First-principles data

transition-state theory on HSE06-D3(BJ)//r²SCAN+rVV10 predicts that bis(ethylcyclopentadienyl)ruthenium adsorbed on a full inhibitor layer of 1,2,4-triazole (bound by triazole + OH* → C2H2N3* + H2O; 3.4 per nm²), less one molecule per cell, on amorphous SiO2 with 4.1 OH per nm² (1.45 nm² cell, gas at 10 Pa) (remark: not checked against measurements; one patch of a glass that a learned potential made; the slab has a lower form; with estimated vibrations) has a log10 of the equilibrium site occupancy (fraction of sites) by the intact molecule at 250 °C, neglecting reactions of -5.7.